Simulation summary

| compound | symmetry | system | experiment | functional | remark | computed energy band gap [eV] |
|---|---|---|---|---|---|---|
| Ga | - | (010) film, thickness ≈ 12 Å | - | HSE06 | - | 0.00 |
| NbTiS2Se2 | C2/m | - | - | HSEsol | - | 0.00 |
| Sc4Ru3Ga (10-10) | R-3m | 6.5 Å thick film | - | r2SCAN | - | 0.00 |
| In5GaP6 | Pm | - | - | HSE06 | - | 1.45 |
| CdCl2-type NiO2 | - | sheet, 2-layer-thick film | - | TASK | - | 1.57 |
| La2PdAgGe2 (11-20) | P-6m2 | 6.6 Å thick film | - | HSE06 | - | 0.00 |
| W2Si (010) | Fddd | 4.2 Å thick film | - | HSE06 | - | 0.00 |
| TiSe | P-6m2 | (11-20) surface, 6.7 Å film | - | HSE06 | doubtful: the gap is so narrow that the bands may be crossed or inverted | 0.12 |
| CaIr2GaSi | P4/nmm | (100) surface, 6.2 Å film | - | HSE06 | - | 0.00 |
| Pd2Bi (10-10) | P-62m | 20.0 Å thick film | bulk Pd2Bi (phase not stated): band gap = 0 eV (a metal, no gap) | HSEsol | - | 0.00 |
| Rb2LiTiCl6 | P-3m1 | - | - | HSE12s | doubtful: the cells may differ in a second way, such as a distortion that only some of them made, so their differences needn't come from the stated change | 3.34 |
| Cs2KRbSe6 | Cm | - | - | r2SCANh | - | 1.70 |
| Yb2Si2O7 | - | (110) film, about 11 Å thick, with Se for the outermost O | - | HSE06 | 4f levels left out | 4.59 |
| Ni2PtF8 | - | (001) film, film thickness ~8 Å, plane indexed on the ordered lattice | - | HISS | not the ground state | 4.83 |
| RhCu2In (100) | I-4m2 | 3.9 Å thick film | - | r2SCAN | - | 0.00 |
| HgPtCl6 | C2/m | - | - | LDA | - | 1.12 |